formula	space group	system	method	remark	E_form [eV]
Zn6S5Se	P31m	neutral vacant zinc site (Va_{Zn}) (site 2 of 3), 36-atom supercell, elemental reference states	DFT-PBEsol	doubtful	3.8